Computed values

r2SCAN meta-GGA run on SnGe3O8 in No. 12, +1% axial strain in the [100] direction finished: unit cell dimension a = 9.046 angstrom, b = 5.931 angstrom, unit-cell edge length c = 4.492 angstrom, D_calc = 6.403 g/cm^3, average nearest-neighbour interatomic distance = 1.903 angstrom, min. Ge–1NN distance = 1.877 angstrom
DFT (PBEsol) run on Co6Pd2SiGe3 in No. 156 finished: V/N = 12.0 Å³ per atom